Computed values

We ran GGA-PBEsol on the band of the antisymmetric Hf-Cl stretch of Cl bonded to Hf (one mode per cell) at the reacting site after the step Ta-O-H* + HfCl4 → Ta-O-HfCl3* + HCl (earlier: TaCl5 binds at O-H and loses Cl as HCl, then H2O replaces the grafted group's Cl with OH, releasing HCl (four times)) on (101) surface of α-cristobalite SiO₂ with 4.9 Q³ silanols/nm² (cell covering 1.6 square nanometres) (remark: not checked against measurements; the product may have lower forms; less sure, as it couples to atoms that were held; rough, from few k-points) and found that its infrared intensity (per cell, summed over both in-plane directions) is 8.3 km/mol.

We ran r²SCAN+rVV10 on the band of the Si-H stretch of SiH3 bonded to Ge (2 modes per cell) at the reacting site after the step Si2H6(g) → SiH3* + SiH3* (at two bonded surface atoms (bare Ge and bare Ge)) on otherwise H-terminated Si(110) (cell covering 1.3 square nanometres) (remark: not checked against measurements; the product may have lower forms) and found that its infrared intensity (per cell, field normal to the surface) is 0.2 km/mol.

When the band of the symmetric N-H stretch of weakly hydrogen-bonded NH2 bonded to Hf and Si (one mode per cell) at the reacting site before the step N-HfCl3* + N2H4 → N-HfCl2(NHNH2)* + HCl (earlier: HfCl4 binds at N-H and loses Cl as HCl) on β-Si₃N₄(0001) with NH₂ and NH coverages of 6.0 and 6.0 nm⁻² (cell covering 1.5 square nanometres) is calculated with GGA-PBEsol (remark: not checked against measurements), the infrared intensity (per cell, field normal to the surface) is 1.2 km/mol.

We ran r²SCAN+rVV10 on the band of the Si-Cl stretch of Cl bonded to Si (mixed with the Si-Si stretch of Si bonded to three Cl and Si; the higher in wavenumber of 2 such; one mode per cell) at the reacting site after the step O-H* + O-Si(SiCl3)Cl2* → (O)2Si(SiCl3)Cl* + HCl (earlier: Si2Cl6 binds at O-H and loses Cl as HCl; SiCl3 = trichlorosilyl) on a-InGaZnO₄ (6.9 OH/nm²) (cell covering 1.2 square nanometres) (remark: not checked against measurements; one small patch, and a learned potential made the glass; the product may have lower forms) and found that its infrared intensity (per cell, field normal to the surface) is 20 km/mol.